- TiGeSe3 in P-1: r²SCAN+rVV10 effective electron mass at 3° to the [1−10] direction 1.2 m_0, effective electron mass at 3° to the [110] direction 3.0 m_0, electron m* at 2° relative to the a–b plane normal 26 m_0
- La2Y3Co2 in C2/m: r2SCAN distance between the nearest lanthanum and cobalt atoms 2.29 Å, distance between the nearest yttrium and cobalt atoms 2.77 Å
- EuMg3SiN4 in I41/a: HSE06 calculated band gap E_g 2.13 eV
- Sr2Mg3H10 in C2/m: r2SCAN band gap pressure coefficient 5.8 meV/GPa, calculated bandgap volume deformation potential α_V -0.26 eV, calculated a_V (lowest direct gap) -1.18 eV, inverse volume compressibility 44.5 GPa
- TiNbC in R-3m: r2SCAN lightness in the CIE L*a*b* color space 75, CIELAB a* 0.00, CIE b* 1, chroma C* 1
- Ge3AsP2 in C2/m: r²SCAN+rVV10 elastic constant C44 27.1 GPa, elastic constant C55 20.7 GPa, elastic constant C66 36.1 GPa, elastic constant C15 17.1 GPa, elastic constant C25 9.6 GPa, elastic constant C35 21.9 GPa
- Ca2PdIn6 in P-3m1: r2SCAN E_form -0.47 eV atom⁻¹
- CaPdAuBi in F-43m: r2SCAN 6p-projected electron count per Bi site in the occupied bands 3.8, barycentre of the filled part of the Bi 6p band referenced to the Fermi energy -3.43 eV